First-principles data

compound  space group  system  method  remark  highest zone-center phonon frequency [cm-1]
CuAlSi2O6  R32  -  hybrid DFT (HSE06)  without LO-TO splitting  894
TaPtCu4  F-43m  -  DFT (PBEsol)  without LO-TO splitting  393
Hf2TiS5Se  Cm  +4.5% strain along the [100] axis, no transverse cell relaxation  PET-OMAD-S+D3(BJ) (machine-learned potential)  without LO-TO splitting  334
ZrPt4Sn  F-43m  in the unit cell of ZrNi4Sn  DFT (PBEsol)  without LO-TO splitting  449